At the rev-vdW-DF2 level, the reaction Ru(dmbd)(CO)3* + O* → Ru(CO)3* + CH3C(CH2)C(CH2)(CH3)O* on Ru(0001) precovered with 7.5 O per nm² (1.59 nm² cell, dmbd: 2,3-dimethylbutadiene) (remark: this method missed its lab check on clean surfaces' barriers; the barrier may be too high, as the path starts above the reactants' lowest state; only an estimate, as no saddle converged; the clean surface's cell may differ in width; the clean surface's value is doubtful) shows a transition-state energy relative to that on the clean surface, both referenced to the gas phase of 2.51 eV.
At the rev-vdW-DF2 level, the elementary step C₂H₂_ad → 2 CH_ad on Rh(111) with a Si precoverage of 15.9 × 10¹⁴ atoms/cm² (slab cell with a surface area of 1.01 nm²) (remark: this method missed its lab check on clean surfaces' barriers; the clean surface's value is doubtful) shows a transition-state energy relative to that on the clean surface, both referenced to the gas phase of 1.13 eV.
At the optB88-vdW//rev-vdW-DF2 level, the reaction HCHO* → HCO* + H* on Ir(111) precovered with 3.9 CH per nm² (1.03 nm² cell) (remark: the same calculation in rev-vdW-DF2 missed its lab check on clean surfaces' barriers; the saddle is mainly another motion than the bond's breaking; the clean surface's value is doubtful) shows a transition-state energy relative to that on the clean surface, both referenced to the gas phase of 0.17 eV.
At the r2SCAN+rVV10//rev-vdW-DF2 level, the reaction Ta((CH3)3CN)(N(CH3)2)3* → Ta((CH3)3CN)(CH3NCH2)(N(CH3)2)2* + H* on Al-terminated Al3Ta(110) precovered with 15.1 H per nm² (1.86 nm² cell) (remark: the same calculation in rev-vdW-DF2 missed its lab check on clean surfaces' barriers; it binds differently on the clean surface) shows a transition-state energy relative to that on the clean surface, both referenced to the gas phase of 1.99 eV.
At the rev-vdW-DF2 level, the reaction MoF* → Mo* + F* on Mo(321) precovered with 5.4 F per nm² (1.11 nm² cell) (remark: this method missed its lab check on clean surfaces' barriers) shows a transition-state energy relative to that on the clean surface, both referenced to the gas phase of 0.97 eV.
According to r2SCAN+rVV10//rev-vdW-DF2, the reaction Cu(hfac)2* → Cu(hfac)* + hfac* on Al-terminated θ-CuAl2(001) precovered with 3.8 CH3 per nm² (1.83 nm² cell, hfac: hexafluoroacetylacetonate) (remark: the same calculation in rev-vdW-DF2 missed its lab check on clean surfaces' barriers; the saddle has no imaginary mode on a rigid slab; the surface itself rearranges; the search may have missed a lower arrangement of the layer; it binds differently on the clean surface) has a transition-state energy relative to that on the clean surface, both referenced to the gas phase of -0.15 eV.